1. amorphous In-Zn oxide (In:Zn = 5:1), In atom (bonded to 6 O; to 5 O without the defect; 3.37 Å from the defect) at interstitial H (charge +1; as a hydroxyl; nearest metals Zn at 2.5 Å, In at 2.6 Å, In at 2.7 Å, In at 2.9 Å and In at 3.1 Å): r2SCAN meta-GGA (remark: such values missed their lab check, which had only other elements; a learned potential made the glass) ¹¹⁵In nuclear quadrupole coupling constant (C_Q) 224 MHz, ηQ 0.17
2. α-cristobalite SiO₂(101) with single silanols (one OH per surface Si) at 4.9 per nm², reaction O-Co(C5H5)* + NH3 → O-Co(NH2)* + CpH (co-reactant's ligand exchange; following O-H* + CoCp2 → O-Co(C5H5)* + CpH; the grafted Co is bonded to one O and one OH of the surface), 1.63 nm² cell: r²SCAN+rVV10 (remark: this method missed its lab check on barriers; a spin crossing wasn't calculated; its electronic state is in doubt; the reference surface isn't in its lowest form) apparent barrier referenced to separated reactants 0.25 eV
3. Br-terminated Si(100)-(2×1) (one Br per dimer atom), one impact of a neutral 25 eV F atom, incident along the normal, on a line that passes 0.93 Å from Br 2.1 Å above the top and 0.70 Å from Si at the top, slab at 0 K: r2SCAN meta-GGA (remark: not checked against measurements; a longer run might end differently; one trajectory, not a mean) irreversible energy change: relaxed slab with the F and all ejecta at rest, over the untouched slab and the free projectile -3.22 eV
4. α-alumina (#167), point defect Moᵢ, net spin 3 μB at charge +3 and 2 μB at charge +2: HISS (remark: the same atoms are lower as another defect) generalized coordinate change ΔQ, charge states +3/+2 1.56 amu^½ Å, maximum atomic displacement between charge states +3 and +2 0.12 Å
5. wz-Al₀.₆₇Sc₀.₃₃N:Ca,Si with 2.08% Ca and 2.08% Si as percentages of all cation sites, stress-free, one quasi-random Al30Sc16SiCaN48 cell, uniform polarization reversal through the layered hexagonal structure: r²SCAN+rVV10 volume per cation at the transition state 22.21 Å^3, c/a ratio at the saddle point 1.293, calculated E_gap (at the transition state) 2.14 eV
6. monoclinic HfO2 (P21/c), Y on Hf's site next to Zr on Hf's site, charge +1, spin 1, about C1 symmetry, nucleus: Zr with 7 O at 2.00 to 2.27 Å, part of the defect, 3.65 Å from the atom with the most spin: DD-PBE0 on HSE06 geometries (remark: the isotropic part lacks core polarization) Zr-91 spin-dipolar hyperfine constant A_dip (A∥ = A_iso + 2A_dip) -0.07 MHz
7. amorphous Ga-Zn-O with Ga:Zn = 2:1, Ga atom (bonded to 4 O at 1.86 to 1.98 Å), defect-free, quenched sample 4: r2SCAN meta-GGA (remark: such values missed their lab check; a learned potential made the glass; the sign means little, as η is near 1) ⁷¹Ga QCC (C_Q) -19.3 MHz, ηQ 0.90
8. aqueous conversion of [Ce(C2H5O7P2)(OH)(H2O)4] (dodecahedral, singlet, ligand bound by 3 phosphoryl O, protonated at alcohol O and phosphoryl O) to [Ce(C2H5O7P2)(OH)(H2O)3] (pentagonal bipyramidal, singlet, ligand bound by 3 phosphoryl O, protonated at alcohol O and phosphoryl O), balanced by liquid water; ligand, in any protonation state: 1-hydroxyethane-1,1-diphosphonate: r²SCAN-D4/SMD//B3LYP-D4 with no outer waters (remark: not checked against measurements) standard Gibbs energy change (ΔG°, 25 °C) 1.3 kJ mol⁻¹